DFT results

* α-Ga2O3 (space group R-3c), interstitial F, charge -1: DFT-HSE06 F self-force constant along the softest principal axis 9.5 eV/Å², F self-force constant in the principal direction of intermediate stiffness 9.5 eV/Å², on-site force constant of F along the stiffest direction 25.8 eV/Å²